As_Se (next to 1 Ta and 2 W) in a sheet of TaWS2Se2 (1 of 12 replaced) was studied in rMS-RPBEl (remark: doubtful), where its vacuum work function equals 5.59 eV.
Within DFT-PBEsol, the (10-10) face of HfZr2Ru3 (P-3m1) (3.9 Å thick film) is found to have a vacuum work function of 3.78 eV.
A slab cut parallel to the (110) plane of YSi2 (≈8-Å-thick layer) was studied in HISS+SOC, where its vacuum work function equals 3.87 eV.
Within DFT-PBEsol, the (10-10) face of ScZrIn (P6_3/mmc) (17.3 Å thick film) is found to have a vacuum work function of 3.67 eV.
The (100) face of TaNb2Mo5 (I4/mmm) (11.2 Å thick film) was studied in DFT (LDA), where its vacuum work function equals 4.37 eV.
The (100) surface of Pd8AgZn2 (C2/m) (13.1 Å film) was studied in optPBE-vdW, where its vacuum work function equals 4.92 eV.
Within SG4, the (110) face of Zn2ZrGe2 (Cmcm) (11.2 Å thick film) is found to have a vacuum work function of 4.43 eV.
Within revTPSS, a neutral As-on-Te antisite (6-fold site) in a sheet of As2Te3 (35-atom cell) is found to have a vacuum work function of 4.95 eV.
The (11-20) surface of ZrTiB4 (P6/mmm) (7.7 Å film) was studied in DFT-HSE06, where its vacuum work function equals 4.21 eV.
Within HSE12, the (100) face of Zr2PdAl2 (P4/mbm) (19.4 Å thick film) is found to have a vacuum work function of 3.41 eV.
The (100) face of LaCuAlSi2 (I-4m2) (4.1 Å thick film) was studied in DFT-PBEsol, where its vacuum work function equals 3.91 eV.
Within DFT-r2SCAN, a 2D slab of TaTe2 (P-6m2) (N = 4 layers) (remark: doubtful: the cells may differ in a second way, such as a distortion that only some of them made, so their differences needn't come from the stated change) is found to have a vacuum work function of 5.08 eV.
The (101) surface of Co2CuAl3 (P4/mmm) (10.8 Å film) was studied in DFT-PBEsol, where its vacuum work function equals 4.25 eV.
Within DFT-PBEsol, a (100) film of CaRuP (about 12 Å thick (on the ordered crystal's own axes), with La for the outermost Ca) is found to have a vacuum work function of 2.88 eV.
The (100) face of Sr2PbGe2 (Cmmm) (8.1 Å thick film) was studied in DFT-PBEsol, where its vacuum work function equals 3.23 eV.
The (001) surface of HfB12 (Fm-3m) (3.7 Å film) was studied in r²SCAN+rVV10, where its vacuum work function equals 6.10 eV.
Within HSE12s, the (100) surface of FeCoPt (I4mm) (4.0 Å film) is found to have a vacuum work function of 4.32 eV.
Within DFT-PBEsol, the (11-20) surface of W2MoCrN4 (P-6m2) (7.0 Å film) is found to have a vacuum work function of 4.49 eV.
The (100) face of SrAuCuGe2 (I-4m2) (4.3 Å thick film) was studied in DFT-PBEsol, where its vacuum work function equals 3.70 eV.
The (110) face of VPtGa (I4mm) (5.9 Å thick film) was studied in DFT-PBEsol, where its vacuum work function equals 4.56 eV.
A slab cut parallel to the (11-20) plane of Co3Cu (thickness ≈ 7 Å, indexed as {110} in the underlying cubic cell, Pt substituted for the outermost Cu) was studied in BEEF-vdW, where its vacuum work function equals 4.84 eV.
Within DFT-HSE06, a slab cut parallel to the (100) plane of Au2Cu8Ge (thickness t ≈ 13 Å (ordered-cell indices), Pt substitution at the outermost Au sites) is found to have a vacuum work function of 4.88 eV.
Within vdW-DF3-opt1, a slab cut parallel to the (100) plane of YIn6 (thickness ≈ 10 Å, Sn substituted for the outermost In) is found to have a vacuum work function of 4.39 eV.
The (100) face of Y4InSe3 (I4/mmm) (8.7 Å thick film) was studied in r²SCAN+rVV10, where its vacuum work function equals 3.26 eV.